Simulation summary

GaAl2P3 [Cmc21] | evGW0 | calculated energy band gap: 2.8 eV
Br6Li2Pa [P-31m] | HSE06 | calculated energy band gap: 3.3 eV
Ba2O8Ti3 [Cmmm] | HSE06 | calculated energy band gap: 2.9 eV
AgCuMg4In2S8 [Pm] | HSE06 | calculated energy band gap: 2.5 eV
Ba2NdAlO5 [P21] | HSE06 (remark: 4f levels left out) | calculated energy band gap: 5.4 eV
BeCd3O4 [Pmn21] | r2SCAN | calculated energy band gap: 0.9 eV
Cs2PdTe2 [C2/m] | HSEsol | calculated energy band gap: 1.3 eV
Al2Cr3O12 [Pbcn] | HSE06 | calculated energy band gap: 3.6 eV
HfHgS6Sc2 [Imma] | r2SCAN | calculated energy band gap: 1.0 eV
Al2In3S8Tl3 [Cc] | HSE06 | calculated energy band gap: 2.4 eV
MgSc3Rh4Te4 [P-43m] | r²SCAN+rVV10 | calculated energy band gap: 0.0 eV
cubic BaCl2 [Fm-3m] | r²SCAN+rVV10 | calculated energy band gap: 6.0 eV
Al5Er6MnO18 [P21] | r²SCAN0 (remark: 4f levels left out) | calculated energy band gap: 4.4 eV
InAl3P4 [P-43m] | r²SCANh | calculated energy band gap: 2.5 eV
BaAg2TiS4 [I222] | r²SCAN+rVV10 | calculated energy band gap: 0.5 eV
O6Ta2V [P42/mnm] | r²SCAN+U | calculated energy band gap: 0.8 eV
Ag8Ba3S16Si4Sr [P222] | DD-RSH-CAM with spin-orbit coupling | calculated energy band gap: 2.4 eV
Fe2Te [P63/mcm] | r2SCAN | calculated energy band gap: 0.0 eV
Al15Lu17O48 [P-1] | HSE06 | calculated energy band gap: 7.4 eV
Be2Br4S2Si [Fdd2] | HSE06 | calculated energy band gap: 4.8 eV
In2O7Ti2 [Fd-3m] | HSE06 | calculated energy band gap: 2.0 eV
columbite-type MgV2O6 [Pbcn] | r2SCAN | calculated energy band gap: 2.5 eV
Cu2GeHgS3Se [Cm] | HSE06 | calculated energy band gap: 0.9 eV
HgZnBeTe3 [C2221] | an optimally tuned hybrid with spin-orbit coupling | calculated energy band gap: 1.9 eV